Computed values

* interstitial F at the asymmetric 52.2° grain boundary (3 -4 0)/(2 -11 10) (Σ75) in bcc Mo, site ranked 67 of 129 from the most stable by a learned potential, 0.67 solute atoms per nm²: DFT-r2SCAN (remark: not checked against measurements) segregation energy relative to the most stable bulk Mo site (negative = bound) -1.14 eV